formula  case  functional  remark  result
HNMe2 adsorbed on GaN(10-10), with one F on each top Ga and one H on each top N  coverage 1.01 per nm², intact  r2SCAN+rVV10  not checked against measurements  adsorption energy (negative if bound) -0.96 eV
gaseous GeS2  name: germanium disulfide  binary-encounter-Bethe (BEB) theory on G0W0 levels//ωB97X-D3(BJ)  not checked against measurements  electron energy at the peak of the ionization cross section 57 eV
gaseous ZrCl3(NEt2)  name: trichloro(diethylamido)zirconium  binary-encounter-Bethe (BEB) theory on G0W0 levels//ωB97X-D3(BJ)  not checked against measurements  electron-impact ionization rate coefficient (Maxwellian electrons, kT = 2 eV) 5.5e-16 m³/s; electron-impact ionization rate coefficient (Maxwellian electrons, kT = 3 eV) 5.1e-15 m³/s; electron-impact ionization rate coefficient (Maxwellian electrons, kT = 5 eV) 3.6e-14 m³/s; electron-impact ionization rate coefficient (Maxwellian electrons, kT = 10 eV) 2e-13 m³/s
HfO2  recoiling Hf atom, monoclinic baddeleyite structure, axes a < b < c, β = 99°, bonded to 7 O, 192-atom cell at 0 K, kicked about 3° off [001], 31° from pointing at a bonded neighbour, on a line that passes 1.1 Å from the O atom 1.8 Å ahead, one trajectory after a recoil of 39.1 eV  r2SCAN molecular dynamics  -  number of vacant Hf sites left 1; number of vacant O sites left 0.00; number of atoms left out of place (interstitial, shifted or on another element's site) 1; number of atoms that took a like atom's site 0.00; final distance of the struck atom from its site 3.3 Å
hydroxylated α-Al2O3(0001) slab bearing 15.3 bridging OH per square nanometer of surface  band of the symmetric C-H stretch of CH3 bonded to Si (3 modes per cell) at the reacting site before the step O-SiMe3* + ZnEt2 → O-ZnEt* + SiMe3Et (earlier: SiMe3(NMe2) binds at O-H and loses NMe2 as HNMe2), 1.4 nm² cell  PBEsol  such values missed their lab check in r2SCAN+rVV10  harmonic wavenumber (intensity-weighted mean) 2936 cm-1
pyridine adsorbed on bare NiO(100)  coverage 0.73 per nm², intact  r2SCAN+rVV10  no Hubbard U  net Bader charge on the adsorbate 0.06 e; vacuum level shift on adsorption -0.90 eV; magnitude of the adsorbate's Hirshfeld spin moment 0.03 μB
reaction CoCp(CO)2* → CoCp(CO)* + CO* on Si-terminated CoSi2(111) precovered with 3.4 (Cp) per nm²  1.49 nm² cell  harmonic transition-state theory on rev-vdW-DF2  this method missed its lab check on clean surfaces' barriers; the barrier may be far too high, as the path may not begin at the reactant's lowest pose; the layer rearranges into a higher form than its reference, and a lower one may exist; the search may have missed a lower arrangement of the layer; may be too fast, as any rise to the separated fragments isn't counted  log10 of the forward rate constant in s⁻¹ (200 °C) -3.0; log10 of the forward rate constant in s⁻¹ (300 °C) -0.6; log10 of the forward rate constant in s⁻¹ (400 °C) 1.0; log10 of the reaction probability per collision from the gas (300 °C, if the layer doesn't block it) -12.6
hydroxylated wurtzite ZnO(0001), with 5.6 bridging OH per nm²  reaction O-H* + InCl3 → O-InCl2* + HCl (first ligand exchange), 1.08 nm² cell  rev-vdW-DF2//r2SCAN+rVV10  not checked against measurements; the polar slab has an unscreened field  reaction energy (from the separated reactants to the separated products) -0.83 eV; reaction energy (from the separated reactants to the adsorbed products, before desorption) -1.27 eV; desorption energy of the gaseous product 0.43 eV